DFT results

According to r2SCAN+rVV10, Mo(CO)6 adsorbed on a full inhibitor layer of CF3COOH (bound by CF3COOH → C2O2F3* + ½ H2; 5.6 per nm²), less one molecule per cell, on bare (100) face of TiN (1.78 nm² cell) (remark: not checked against measurements) has a molecular adsorption energy (negative if bound) of -0.75 eV.

According to r2SCAN+rVV10, bis(ethylcyclopentadienyl)ruthenium adsorbed on a full inhibitor layer of butanethiol (bound by BuSH → C4H9S* + ½ H2; 5.3 per nm²), less one molecule per cell, on O-precovered W(110) (θ = 0.5 ML, threefold hollows, 2×1 structure) (1.70 nm² cell) (remark: not checked against measurements; the reference layer relaxed to a lower form) has a molecular adsorption energy (negative if bound) of -0.78 eV.

According to transition-state theory on rev-vdW-DF2//r2SCAN+rVV10, the reaction O-H* + Hf(NEtMe)4 → O-Hf(NEtMe)3* + HNEtMe (Hf(NEtMe)4 = tetrakis(ethylmethylamido)hafnium) at a full inhibitor layer of ethanol (bound by EtOH + OH* → C2H5O* + H2O; 5.9 per nm²) on amorphous HfO₂ with 6.7 OH per 100 Å² of surface (1.19 nm² cell, gas at 10 Pa) (remark: not checked against measurements; a lower path may exist; crowded by its periodic images; from a constrained structure, not a true saddle; one patch of a glass that a learned potential made; the final products' energy is unknown; with estimated vibrations) has a log10 of the net rate per site in s⁻¹, ignoring competing reactions (150 °C) of -64.5, a log10 of the net rate per site in s⁻¹, ignoring competing reactions (250 °C) of -53.6 and a log10 of the net rate per site in s⁻¹, ignoring competing reactions (350 °C) of -46.1.

At the transition-state theory on rev-vdW-DF2//r2SCAN+rVV10 level, the reaction Hf(NEtMe)4 → Hf(NEtMe)3* + NEtMe* (opening one of the surface's Si-O bonds; Hf(NEtMe)4 = tetrakis(ethylmethylamido)hafnium) on amorphous SiO2 with 4.1 Si-CH3 per nm² (1.45 nm² cell, gas at 10 Pa) (remark: this method missed its lab check on sticking probabilities; a lower path may exist; may include the release of crowding strain; one patch of a glass that a learned potential made; the saddle covers only part of the step; the slab may have a lower form) shows a log10 of the net rate per site in s⁻¹, ignoring competing reactions (150 °C) of -21.0, a log10 of the net rate per site in s⁻¹, ignoring competing reactions (250 °C) of -18.5, a log10 of the net rate per site in s⁻¹, ignoring competing reactions (350 °C) of -16.9 and a log10 of the net rate per site in s⁻¹, ignoring competing reactions (450 °C) of -15.9.